pristine Rh(111), ordered monolayer of the carboxylic acid C12H22O2 (R-COOH → RCOO* + ½ H2, R = undec-10-enyl), packing density 4.02 molecules/nm², 1 per supercell by optB88-vdW on rev-vdW-DF2 geometries (remark: not checked against measurements; noisy by about 0.05 eV) => WF of the uncoated surface 5.46 eV
AlN(10$\bar{1}$0) (clean surface), etch step *NH2 + *NH → *N + NH3(g) (NH3 forming from NH2 and a neighbouring NH; once the site has reacted with 3 HBr), in-plane cell area of 0.93 nm² by r2SCAN+rVV10 (remark: the initial surface may have a lower form) => ZPVE correction to the barrier height -0.16 eV, zero-point correction to the reaction energy to the separated products -0.14 eV